We ran RPBE//rev-vdW-DF2 on acac ligand loss from adsorbed Ru(acac)(CO) to give Ru(CO)* and acac* on Ru(101̄1) (acac: acetylacetonate) (remark: the barrier may be too low, as DFT didn't follow the whole path) and found that its energy barrier for the surface reaction from the adsorbed initial state is 0.76 eV.
We ran optB88-vdW//rev-vdW-DF2 on splitting of an adsorbed CN species into atomic C and atomic N, both adsorbed on Mo(110) (remark: the same calculation in rev-vdW-DF2 missed its lab check) and found that its energy barrier for the surface reaction from the adsorbed initial state is 1.43 eV.